DFT results

PET-MAD-S 1.6 (machine-learned potential) gives a neutral In-on-P antisite (site 6 of 8) in InGa5Al2P8 (Pm) (32-atom cell, from the pure elements) an energy of formation of 4.07 eV.
PBEsol gives the Va$_\text{Pt}^{×}$ defect in SrPtH$_4$ (#71) (36-atom cell, from the pure elements) an energy of formation of 2.84 eV.
HSEsol predicts that a (11-20) film of FrLuSe$_2$ (about 8 Å thick (on the ordered crystal's own axes), with Tl for the outermost Fr) has a theoretical minimum direct band gap of 2.208 eV.
r2SCAN gives BaCu$_2$Al (#194) a DOS near E$_F$ (about ±0.2 eV) of 0.511 states/eV per atom.
PBEsol predicts that the Ge$_\text{As}$ defect in CuCo$_2$As$_2$O$_8$ (#2) (1 in 8) has an energy of substitution of -0.88 eV.
r²SCAN+D3(BJ) predicts that a sheet of TiP$_2$S$_6$ (#146) (2 layers) has an EA of 5.10 eV.
HISS predicts that the Va$_\text{S}^{×}$ defect in Y$_6$As$_3$TeS$_2$ (#12) (36-atom cell) has a DOS near E$_F$ (about ±0.4 eV) of 0.295 states/eV per atom.
HSE06 predicts that a BaSrPdAg(110) slab (#216) (13.5 Å film) has a DOS near E$_F$ (about ±0.2 eV) of 0.518 states/eV per atom.
MACE-MPA-0 (machine-learned potential) gives Hf substituting for Sc in ScZrRuIn (P4mm) (1 in 8) an energy of substitution of 0.32 eV.
HSE06 predicts that Ag$_2$ZnAsSe$_4$ (#82) has a DOS near E$_F$ (about ±0.4 eV) of 0.287 states/eV per atom.
r2SCAN gives the Cd$_\text{Sb}$ defect in Ag$_5$SbS$_4$ (#36) (1 in 4) an energy of substitution of 0.48 eV.
EAM (force field) gives TiCu$_2$ (#194) a volume per atom of 13.5 Å³/atom.
PBEsol gives Va(Nd)⁰ in hexagonal NdH3O3 (28-atom cell, from the pure elements) an energy of formation of 9.71 eV.
PBEsol predicts that the Al$_\text{Ge}$ defect in Ba$_5$Ge$_2$Bi (#69) (1 in 8) has a DOS near E$_F$ (about ±0.4 eV) of 0.639 states/eV per atom.
MACE-MPA-0+D3(BJ) (machine-learned potential) predicts that a strontium selenite(100) slab (#62) (12.5 Å film) has a specific surface energy of 0.47 J m-2.
r²SCAN+rVV10 gives the Cd$_\text{Pd}$ defect in Sc$_3$Pd$_2$Zn$_7$ (#12) (1 in 6) a DOS near E$_F$ (about ±0.4 eV) of 0.658 states/eV per atom.
HSE06 gives an Ag$_2$CdSiS$_3$Te(010) slab (#8) (11.8 Å film) a specific surface energy of 0.29 J m-2.
HSEsol predicts that Y2Fe2In (P2/m) has a DOS near E$_F$ (about ±0.4 eV) of 0.506 states/eV per atom.
CHGNet 0.3.0 (machine-learned potential) gives Ba2UCoO6 (Fm-3m) a volume per atom of 15.1 Å³/atom.
HSE06 predicts that a Cr$_2$Mn(10$\bar{1}$1) slab (#164) (9.9 Å film) has a work function of 3.90 eV.
HSE06 predicts that a (100) film of YHfSb (about 8 Å thick (on the ordered crystal's own axes), with Gd for the outermost Y) has a DOS near E$_F$ (about ±0.2 eV) of 0.508 states/eV per atom, a spin polarization near E$_F$ of 16.94 % and a largest on-site spin moment of 7.415 μB.
OFR2 gives a neutral Nb vacancy in Ti3Nb2Al2 (R-3m) (28-atom cell, from the pure elements) (remark: doubtful: it includes the strain energy of another functional's geometry) an energy of formation of 2.30 eV.
HSE06 gives a sheet of mercuric iodide a theoretical largest eigenvalue gap in the neighborhood of the Fermi level of 2.904 eV and a theoretical HOMO-LUMO energy gap ΔE$_{HL}$ of 2.904 eV.
HSE06 predicts that Cd$_4$ZnTe$_5$ (#8) has a heat of formation of -0.60 eV atom⁻¹.